Q: What does r²SCAN give for a Ga atom (bonded to 5 O; 2.93 Å from the defect) at interstitial H (charge -1; as H on metal; nearest metals Zn at 1.6 Å, In at 2.1 Å, Ga at 2.3 Å, Ga at 2.9 Å and Ga at 3.0 Å) in amorphous InGaZnO4 cooled from the melt at 270 K/ps (remark: not checked against measurements; a learned potential made the glass; usually not the lowest form at this charge; without the cell's charged background, about 0.2 eV higher per unit of positive charge; with the core hole its sign may differ)?
A: The initial-state Ga 1s binding-energy shift (relative to its element's mean in the defect-free film) is 0.09 eV and the initial-state Ga 1s binding-energy shift (relative to the same atom without the defect) is -0.22 eV.